Computed values

Crystal & Space group & Case & Functional & Remark & Transition level above the bulk valence band (+1/0, at the core) [eV] & Transition level above the bulk valence band (0/-1, at the core) [eV] & Transition level above the bulk valence band (0/-1, in the bulk) [eV] \\
\hline
silicon carbide (SiC) & P6$_{3}$mc, No. 186 & Ga_Si at the C core of the vacancy-type Frank partial, 4H polytype, b = 1/4[0001], line direction ⟨11-20⟩, fault plane (0001), lowest-energy core found, one defect every 12.3 Å along the line & r²SCAN & not checked against measurements & 1.05 & 1.26 & 0.13 \\